Computed values

Task: estimate the r²SCAN molecular dynamics result for one impact of a neutral 50 eV Ar atom on fluorinated monoclinic HfO2(-111), with 18.3 F per nm², after adding 6.1 HF per nm² (perpendicular incidence, aimed 0.1 Å off the highest Hf atom, path 1.11 Å from F (1.6 Å above the top) and 1.72 Å from F (1.2 Å above the top), substrate at 0 K, depths from the host's highest atom, positive downward, negative above) (remark: the total energy wasn't well conserved; one trajectory, not a mean).
Answer: net potential-energy increase ΔEp after 346.5 fs 14.62 eV

Q: What does HSE06 hybrid DFT give for a Si-for-Ga substitution next to a H interstitial in GaN (gallium nitride) (total spin moment of 1 μB in the +1 charge state and 0 μB in the 0 charge state) (remark: one charge is never the lowest (negative U); the pair isn't bound at some charges; from an extrapolated curve; such barriers missed their lab check, and real ones can be far lower)?
A: The classical hole-capture energy barrier from the crossing of the configuration-coordinate curves, initial charge 0 is 0.02 eV.